DFT results

Hf2ZrNbN3 in R3m by PET-OMat-S (machine-learned potential) (remark: doubtful: the cell is unstable against strain in DFT) → bulk modulus 204 GPa
tetragonal Fe4Rh5Cu(101) in P4/mmm, thickness t = 5.8 Å by hybrid DFT (HSE06) → density of states within about 0.2 eV of the Fermi level 0.212 states/eV per atom, spin polarisation near the Fermi level 3.09 %, largest spin moment on one atom 3.689 μB
tetragonal CaPdPtGe2 in I-4m2, Au_Pd defect, 1 of 5 replaced by hybrid DFT (HSE06) → density of states within about 0.4 eV of the Fermi level 0.329 states/eV per atom
hexagonal U2Co3Si in P6_3/mmc by DFT-PBEsol → volume 13.6 Å³/atom
HgZn2SeTe2 in P3m1, neutral Hg-on-Zn antisite (site 4 of 4), 36-atom cell, from the pure elements by DFT (r2SCAN) → formation energy 0.86 eV
BaHBr2 in P2/m, neutral Ba vacancy (16-fold site), 32-atom cell by hybrid DFT (HSE06) (remark: doubtful) → net spin moment of the cell 2 μB
tetragonal Mg2Sc2Zr in I4/mmm by DFT (r2SCAN) → lattice constant a 3.266 Å, lattice constant c 22.04 Å, density 3.245 g/cm³, mean distance to the nearest neighbour 3.150 Å, shortest distance between two atoms 3.097 Å
orthorhombic LiO(001) in Pnma, thickness t = 9.2 Å by hybrid DFT (HSE06) → electron affinity 0.98 eV